Calculations on gaseous SiCl3(dmae) (name: trichloro(2-dimethylaminoethoxy)silane) with r²SCAN-D4//ωB97X-D3(BJ) (remark: not checked against measurements) yield an ionisation energy (vertical) of 8.37 eV, an adiabatic IE of 7.47 eV, an electron affinity (adiabatic) of 0.48 eV and a VDE of the anion of 2.28 eV. Calculations on gaseous Nb(NMe2) (name: (dimethylamido)niobium) with CCSD(T)//ωB97X-D3(BJ) (remark: not checked against measurements) yield an ionisation energy (vertical) of 6.29 eV, an adiabatic IE of 6.01 eV, a VEA of 0.66 eV, an electron affinity (adiabatic) of 0.70 eV and a VDE of the anion of 0.71 eV. With ωB97M-V//ωB97X-D3(BJ), we obtain for gaseous VI (name: vanadium monoiodide) (remark: not checked against measurements; not a one-electron transition, so may not be a spectrum's first strong band) an ionisation energy (vertical) of 7.34 eV. With ωB97M-V//ωB97X-D3(BJ), we obtain for gaseous CoCl2(PH3) (name: dichloro(phosphine)cobalt) (remark: not checked against measurements) an ionisation energy (vertical) of 9.59 eV, a VEA of 1.88 eV, an electron affinity (adiabatic) of 2.12 eV and a VDE of the anion of 2.45 eV. Calculations on gaseous SiOCl (name: chlorooxosilicon) with r²SCAN-D4//ωB97X-D3(BJ) (remark: not checked against measurements) yield an ionisation energy (vertical) of 10.30 eV, a VEA of 2.35 eV, an electron affinity (adiabatic) of 2.91 eV and a VDE of the anion of 3.38 eV. With PBE0-D3(BJ)//ωB97X-D3(BJ), we obtain for gaseous CuO (name: copper monoxide) (remark: not checked against measurements) an ionisation energy (vertical) of 9.26 eV, an electron affinity (adiabatic) of 1.41 eV and a VDE of the anion of 1.42 eV. With r²SCAN-D4//ωB97X-D3(BJ), we obtain for gaseous Mo(CO)3(PMe3) (name: tricarbonyl(trimethylphosphine)molybdenum) (remark: not checked against measurements) an ionisation energy (vertical) of 7.45 eV, an adiabatic IE of 7.11 eV, a VEA of 0.98 eV, an electron affinity (adiabatic) of 1.15 eV and a VDE of the anion of 1.22 eV. With ωB97M-V//ωB97X-D3(BJ), we obtain for gaseous CHCl2Br (name: bromodichloromethane) an ionisation energy (vertical) of 10.82 eV and an adiabatic IE of 10.52 eV. Calculations on gaseous V(OH)2 (name: dihydroxovanadium) with CCSD(T)//ωB97X-D3(BJ) (remark: not checked against measurements) yield an ionisation energy (vertical) of 7.84 eV, an adiabatic IE of 7.66 eV and a VEA of 0.18 eV. With r²SCAN-D4//ωB97X-D3(BJ), we obtain for gaseous HfO(OH) (name: hydroxooxohafnium) (remark: not checked against measurements) an ionisation energy (vertical) of 7.44 eV, an adiabatic IE of 7.31 eV, a VEA of 1.27 eV, an electron affinity (adiabatic) of 1.29 eV and a VDE of the anion of 1.38 eV. Calculations on gaseous BH2Br (name: bromoborane) with CCSD(T)//ωB97X-D3(BJ) yield an ionisation energy (vertical) of 10.90 eV and an adiabatic IE of 10.82 eV. With PBE0-D3(BJ)//ωB97X-D3(BJ), we obtain for gaseous WHCl5 (name: pentachlorohydridotungsten) (remark: not checked against measurements) an ionisation energy (vertical) of 10.30 eV, an adiabatic IP (cation undergoes rearrangement) of 7.45 eV, a VEA of 3.26 eV, an electron affinity (adiabatic) of 3.69 eV and a VDE of the anion of 3.92 eV. Calculations on gaseous NO3 (name: the neutral radical of the nitrato ligand) with ωB97M-V//ωB97X-D3(BJ) (remark: not checked against measurements; spin-contaminated) yield an ionisation energy (vertical) of 13.03 eV. With B2GP-PLYP-D3(BJ)//ωB97X-D3(BJ), we obtain for gaseous CHFBr (name: bromofluoromethyl radical) (remark: not checked against measurements) an ionisation energy (vertical) of 9.03 eV, a VEA of 0.14 eV, an electron affinity (adiabatic) of 1.28 eV and a VDE of the anion of 2.49 eV. With ωB97M-V//ωB97X-D3(BJ), we obtain for gaseous CuH (name: copper monohydride) (remark: not checked against measurements) an ionisation energy (vertical) of 9.39 eV, an adiabatic IE of 9.38 eV, a VEA of 0.29 eV, an electron affinity (adiabatic) of 0.32 eV and a VDE of the anion of 0.37 eV. Calculations on gaseous Hf(OiPr)3 (name: triisopropoxohafnium) with ωB97M-V//ωB97X-D3(BJ) (remark: not checked against measurements) yield an ionisation energy (vertical) of 6.01 eV, an adiabatic IE of 5.66 eV, a VEA of 0.27 eV, an electron affinity (adiabatic) of 0.34 eV and a VDE of the anion of 0.40 eV. With B2GP-PLYP-D3(BJ)//ωB97X-D3(BJ), we obtain for gaseous AlF2 (name: aluminium difluoride) (remark: not checked against measurements) an ionisation energy (vertical) of 9.58 eV, a VEA of 1.62 eV, an electron affinity (adiabatic) of 1.88 eV and a VDE of the anion of 2.20 eV. With PBE0-D3(BJ)//ωB97X-D3(BJ), we obtain for gaseous SbEt3 (name: triethylantimony) (remark: not checked against measurements) an ionisation energy (vertical) of 7.91 eV and an adiabatic IE of 7.43 eV. With B2GP-PLYP-D3(BJ)//ωB97X-D3(BJ), we obtain for gaseous TeF4 (name: tellurium tetrafluoride) (remark: not checked against measurements) an ionisation energy (vertical) of 12.85 eV, an adiabatic IE of 12.25 eV, a VEA of 0.81 eV and a VDE of the anion of 4.17 eV. Calculations on gaseous YFCl2 (name: dichlorofluoroyttrium) with PBE0-D3(BJ)//ωB97X-D3(BJ) (remark: not checked against measurements) yield an ionisation energy (vertical) of 11.12 eV, an adiabatic IE of 10.33 eV, a VEA of 1.28 eV, an electron affinity (adiabatic) of 1.38 eV and a VDE of the anion of 1.59 eV. Calculations on gaseous Sn(allyl) (name: (allyl)tin) with r²SCAN-D4//ωB97X-D3(BJ) (remark: not checked against measurements) yield an ionisation energy (vertical) of 6.53 eV, an adiabatic IE of 6.49 eV, a VEA of 0.31 eV, an EA_ad (rearranged anion structure) of 0.76 eV and a vertical electron detachment energy of the rearranged anion of 1.29 eV. With CCSD(T)//ωB97X-D3(BJ), we obtain for gaseous GaF2Br (name: bromodifluorogallium) an ionisation energy (vertical) of 11.93 eV. Calculations on gaseous InCl(OH2) (name: aquachloroindium) with CCSD(T)//ωB97X-D3(BJ) (remark: not checked against measurements) yield an ionisation energy (vertical) of 9.22 eV, an adiabatic IE of 8.63 eV, a VEA of 0.10 eV, an adiabatic electron affinity (optimised anion fragmented but still loosely held together) of 0.50 eV and a vertical detachment energy (VDE) of the anion as a loosely bound fragment complex of 0.92 eV. Calculations on gaseous InMe(NiPr2) (name: (diisopropylamido)(methyl)indium) with ωB97M-V//ωB97X-D3(BJ) (remark: not checked against measurements) yield an ionisation energy (vertical) of 6.78 eV, an adiabatic IE of 5.52 eV, a VEA of 0.99 eV, an electron affinity (adiabatic) of 1.59 eV and a VDE of the anion of 1.86 eV. Calculations on gaseous c-C4H2F4 (name: 3,3,4,4-tetrafluorocyclobutene) with CCSD(T)//ωB97X-D3(BJ) yield an ionisation energy (vertical) of 12.07 eV and an electron affinity (adiabatic) of -0.04 eV. Calculations on gaseous P(SiH3)2 (name: bis(silyl)phosphorus) with PBE0-D3(BJ)//ωB97X-D3(BJ) (remark: not checked against measurements) yield an ionisation energy (vertical) of 9.19 eV, an adiabatic IP (cation undergoes rearrangement) of 7.41 eV, a VEA of 1.99 eV, an electron affinity (adiabatic) of 2.27 eV and a VDE of the anion of 2.48 eV. With PBE0-D3(BJ)//ωB97X-D3(BJ), we obtain for gaseous RuO2H2 (name: dihydridodioxoruthenium) (remark: not checked against measurements; the double hybrid and the other functionals disagree) an ionisation energy (vertical) of 11.06 eV. Calculations on gaseous SeMe(NHMe) (name: methyl(methylamido)selenium) with ωB97M-V//ωB97X-D3(BJ) (remark: not checked against measurements) yield an ionisation energy (vertical) of 8.47 eV and an adiabatic IE of 7.52 eV. Calculations on gaseous Zr(NH2)3(NMe2) (name: triamido(dimethylamido)zirconium) with ωB97M-V//ωB97X-D3(BJ) (remark: not checked against measurements) yield an ionisation energy (vertical) of 8.02 eV and an adiabatic IE of 7.10 eV. Calculations on gaseous MoOBr2 (name: dibromooxomolybdenum) with r²SCAN-D4//ωB97X-D3(BJ) (remark: not checked against measurements) yield an ionisation energy (vertical) of 8.91 eV, an adiabatic IE of 8.72 eV, a VEA of 1.86 eV, an electron affinity (adiabatic) of 1.97 eV and a VDE of the anion of 2.01 eV. Calculations on gaseous ZrEtCl (name: chloro(ethyl)zirconium) with PBE0-D3(BJ)//ωB97X-D3(BJ) (remark: not checked against measurements; a ground state's spin is unsure) yield an ionisation energy (vertical) of 6.50 eV, an adiabatic IE of 6.35 eV, a VEA of 0.61 eV and an electron affinity (adiabatic) of 0.68 eV. With B2GP-PLYP-D3(BJ)//ωB97X-D3(BJ), we obtain for gaseous SiCl(OSiH3) (name: chloro(siloxo)silicon) (remark: not checked against measurements) an ionisation energy (vertical) of 9.77 eV, an adiabatic IE of 8.97 eV, a VEA of 0.30 eV, an electron affinity (adiabatic) of 0.64 eV and a VDE of the anion of 0.96 eV.